DFT results

## GaInAsSb [P-4m2], Pb-for-Ga substitution (Pb(Ga)), with 12.5% lead
DFT (r2SCAN) results
a: 4.368 Å
c lattice constant: 12.34 Å
average distance from the dopant site to its 4 nearest neighbors: 2.847 Å
ΔV_atom/V_atom: 2.452 %

## RuLaNAs [P4/nmm], (100) surface, d_slab = 6.1 Å
hybrid DFT (HSE06) results
density of electronic states g(E) within roughly 0.2 eV on either side of the Fermi level: 0.300 states/eV per atom

## ordered BaSe0.5Te0.5 [Pmmn], (100) surface, d_slab = 11.9 Å
hybrid DFT (HSE06) results
surface energy γ: 0.59 J/m2

## Co3Pt2NiSi3 [P3m1]
DFT (r2SCAN) results
K0: 212 GPa